According to r2SCAN+rVV10, 121Sb Mössbauer spectroscopy of Sb$_{4}$Sn$_{3}$Zn (space group R3m) has a mean isomer shift against InSb of -0.71 mm/s.
According to r2SCAN+rVV10, 121Sb Mössbauer spectroscopy of KNa$_{4}$Sb$_{3}$Sn (space group P2$_{1}$/c) has a mean isomer shift against InSb of 0.37 mm/s.
At the r²SCAN level, the 121Sb Mössbauer spectrum of Y3SbO7 (space group P-1) shows a mean isomer shift against InSb of 8.10 mm/s.
At the r²SCAN level, 121Sb Mössbauer spectroscopy of O$_{11}$Sb$_{2}$Sr$_{6}$ (space group P1) shows a mean isomer shift against InSb of 7.52 mm/s.
According to r²SCAN, 121Sb Mössbauer spectroscopy of AgLa$_{2}$Pt$_{4}$Sb$_{3}$ (space group P$\bar{4}$m2) has a mean isomer shift against InSb of 2.04 mm/s.
According to r²SCAN, 121Sb Mössbauer spectroscopy of LaRh$_{4}$Sb$_{3}$Sr$_{2}$ (space group P$\bar{4}$m2) has a mean isomer shift against InSb of 1.86 mm/s.
At the r²SCAN level, 121Sb Mössbauer spectroscopy of GaSb$_{3}$Ta$_{2}$ (space group P$\bar{4}$m2) shows a mean isomer shift against InSb of 1.25 mm/s.
At the r²SCAN level, 121Sb Mössbauer spectroscopy of CaNi$_{5}$Sb$_{3}$ (space group Cmcm) shows a mean isomer shift against InSb of 2.28 mm/s.
According to r2SCAN+rVV10, 121Sb Mössbauer spectroscopy of Sb$_{4}$SnTe$_{7}$ (space group P2$_{1}$/m) has a mean isomer shift against InSb of -5.70 mm/s.
At the r²SCAN level, 121Sb Mössbauer spectroscopy of La$_{2}$MnNi$_{3}$Sb$_{4}$ (space group P$\bar{4}$m2) shows a mean isomer shift against InSb of 1.35 mm/s.
According to r²SCAN, 121Sb Mössbauer spectroscopy of Li$_{2}$Pt$_{3}$Sb$_{2}$ (space group R3m) has a mean isomer shift against InSb of 1.54 mm/s.
According to r2SCAN+rVV10, 121Sb Mössbauer spectroscopy of Pr$_{3}$Sb$_{5}$Ti (space group P6$_{3}$/mcm) has a mean isomer shift against InSb of 0.27 mm/s.
According to r2SCAN+rVV10, 121Sb Mössbauer spectroscopy of Ba$_{4}$Sb$_{4}$Se$_{11}$ (space group Pnnm) has a mean isomer shift against InSb of -4.56 mm/s.
According to r2SCAN+rVV10, 121Sb Mössbauer spectroscopy of AgBaRhSb$_{2}$ (space group P4/nmm) has a mean isomer shift against InSb of 0.87 mm/s.
At the r²SCAN level, 121Sb Mössbauer spectroscopy of AuOSbSe (space group P2$_{1}$) shows a mean isomer shift against InSb of -4.67 mm/s.
According to r²SCAN, 121Sb Mössbauer spectroscopy of CaRuSb$_{2}$ (space group P4/nmm) has a mean isomer shift against InSb of -0.13 mm/s.
At the r²SCAN level, 121Sb Mössbauer spectroscopy of Ca$_{3}$Pd$_{2}$Sb$_{3}$ (space group Cmcm) shows a mean isomer shift against InSb of 1.10 mm/s.
According to r2SCAN+rVV10, 121Sb Mössbauer spectroscopy of Ca$_{2}$Cd$_{2}$KSb$_{3}$ (space group Pnma) has a mean isomer shift against InSb of 1.01 mm/s.
At the r²SCAN level, 121Sb Mössbauer spectroscopy of CrSb$_{5}$U$_{3}$ (space group P6$_{3}$/mcm) shows a mean isomer shift against InSb of 0.56 mm/s.
At the r2SCAN+rVV10 level, the 121Sb Mössbauer spectrum of Ba2Pd3AgSb4 (space group P-4m2) shows a mean isomer shift against InSb of 0.10 mm/s.
According to r2SCAN+rVV10, 121Sb Mössbauer spectroscopy of AuBaSb$_{3}$ (space group P2$_{1}$/m) has a mean isomer shift against InSb of -1.89 mm/s.
At the r2SCAN+rVV10 level, 121Sb Mössbauer spectroscopy of GaLaSb$_{2}$ (space group C222$_{1}$) shows a mean isomer shift against InSb of -0.20 mm/s.
At the r²SCAN level, 121Sb Mössbauer spectroscopy of MnNa$_{6}$Ni$_{3}$O$_{12}$Sb$_{2}$ (space group P2) shows a mean isomer shift against InSb of 7.19 mm/s.
At the r²SCAN level, 121Sb Mössbauer spectroscopy of Pt$_{3}$RhSb$_{4}$ (space group P2/m) shows a mean isomer shift against InSb of -0.03 mm/s.